Calculations on Al4Cu3Fe [P4/mmm, tetragonal] with r2SCAN meta-GGA yield a free-carrier plasma frequency of 4.73 eV, a root-mean-square Fermi velocity of 7.55 ×10⁵ m/s, a bulk resistivity × electron mean free path of 18.5 ×10⁻¹⁶ Ω m², a plasma frequency along the direction where it is lowest of 2.41 eV, a Drude plasma energy (maximum over directions) of 5.53 eV and a best-axis ρλ of 14.0 ×10⁻¹⁶ Ω m².

Calculations on Ga4Pt4Y3 [Immm, orthorhombic] with r2SCAN meta-GGA yield a V_zz at the Ga nucleus of 4.96 ×10²¹ V/m², an EFG asymmetry (Ga) of 0.31, a size of the Ga NMR quadrupolar coupling C_Q of 20.5 MHz and a maximum gallium nuclear quadrupole resonance (NQR) frequency of 10.4 MHz.

Calculations on TaZn [Cmme] with r2SCAN meta-GGA yield an average QTAIM atomic volume of Ta of 17.1 Å3 and an average QTAIM atomic volume of Zn of 15.0 Å3.

Calculations on AuBiCl6Na2 [P1, triclinic] with r2SCAN+rVV10 yield a DOS effective mass m_d* of the conduction band of 1.7 m_e, a conduction-band effective DOS at room temperature of 5.4e+19 cm^-3, an energy offset of the second conduction band from the first of 0.31 eV, a hole mass of 1.9 m_e, a density-of-states mass m_d* for holes of 5.5 m_e and an effective density of states at the valence band edge at room temperature of 3.3e+20 cm^-3.

With r2SCAN+rVV10, we obtain for Bi2Rh [C2/m, monoclinic] an abs. cross section per particle volume (small sphere in water, 400–700 nm) of 13 μm²/μm³ and an abs. cross section per particle volume (small sphere in water, 700–1350 nm) of 4.8 μm²/μm³.

Measurements on BiOBr (P4/nmm) find a density of 8.082 g/cm³ (tetragonal, 288 K). Calculations on tetragonal BiOBr [P4/nmm] with r2SCAN+rVV10 yield a shear elastic modulus of 27.6 GPa, an E-modulus of 68.4 GPa, a Poisson coefficient of 0.24, a calculated density of 8.08 g/cm3, a bulk modulus under hydrostatic loading of 31.1 GPa and a universal anisotropy of 2.6.

With r2SCAN meta-GGA, we obtain for AgNiSe2 [R-3m, rhombohedral] a Re(ε) at 633 nm of -3.8 and an imaginary part of the dielectric function at 633 nm of 15.

With r2SCAN meta-GGA, we obtain for CuTi3Zn12 [P4/mmm, tetragonal] a Ti 3d projected DOS at the Fermi level (states/eV per Ti atom) of 1.54, a Cu 3d projected DOS at the Fermi level (states/eV per Cu atom) of 0.063 and a Zn 3d projected DOS at the Fermi level (states/eV per Zn atom) of 0.012.

With r2SCAN meta-GGA, we obtain for CuLaNi2 [R3m, rhombohedral] an average La Bader charge of 1.43 e, an average Ni Bader charge of -0.49 e and an average Cu Bader charge of -0.45 e.

With r2SCAN meta-GGA, we obtain for La3Pt2Ga4 [C2/m] a Re(ε) at 633 nm of -4.0 and an imaginary part of the dielectric function at 633 nm of 16.

With r2SCAN meta-GGA, we obtain for Cu2In3NiSc2Zr [Amm2, orthorhombic] a size of the Zr NMR quadrupolar coupling C_Q of 9.06 MHz, a maximum zirconium nuclear quadrupole resonance (NQR) frequency of 2.63 MHz, a V_zz at the Ni nucleus of 2.69 ×10²¹ V/m², an EFG asymmetry (Ni) of 0.23, a size of the Ni NMR quadrupolar coupling C_Q of 10.6 MHz and a maximum nickel nuclear quadrupole resonance (NQR) frequency of 5.32 MHz.

Calculations on B10FeTh2 [Pbam, orthorhombic] with r2SCAN meta-GGA yield a nearest-neighbour B–B distance of 1.68 angstrom, a shortest Fe–B bond length of 2.12 angstrom and a shortest Th–B bond length of 2.86 angstrom.

Calculations on AlH5C6OCl2 [P-1, triclinic] with r2SCAN + SOC yield a VB spin splitting of 0.00 meV, a spin-splitting parameter α of the valence band of 0.00 eV Å, a spin-orbit-induced spin splitting in the conduction band of 0.00 meV and a linear spin-splitting coefficient of the conduction band of 0.00 eV Å.

Calculations on Cs2F6GaRb [Fm-3m, cubic] with r2SCAN meta-GGA yield a V_zz at the Cs nucleus of 0.00 ×10²¹ V/m², a V_zz at the Rb nucleus of 0.00 ×10²¹ V/m², a V_zz at the Ga nucleus of 0.00 ×10²¹ V/m², a V_zz at the F nucleus of 7.71 ×10²¹ V/m² and an EFG asymmetry (F) of 0.00.

Calculations on RhIrGa2 [P4/mmm] with r2SCAN meta-GGA yield a shortest Ir–Ga bond length of 2.61 angstrom and a shortest Rh–Ga bond length of 2.61 angstrom.

Calculations on In2Mg6Sr [P4/mmm, tetragonal] with r2SCAN meta-GGA yield a second-order elastic constant C11 of 69.2 GPa, a second-order elastic constant C12 of 13.3 GPa, a second-order elastic constant C13 of 32.6 GPa, a second-order elastic constant C33 of 51.7 GPa, a second-order elastic constant C44 of 29.3 GPa and a second-order elastic constant C66 of 22.4 GPa.